Calculated properties

compound, symmetry, theory, bulk modulus [GPa]
CaCuO(AsO₄), "P2₁2₁2₁, No. 19", r2SCAN meta-GGA, 63
Ag₂AuTe₅, "C2/m, No. 12", r2SCAN+rVV10, 62
Ti2Co4Ga3, P-3m1, r2SCAN meta-GGA, 157
CdZr4(PO4)6, R-3, r2SCAN meta-GGA, 108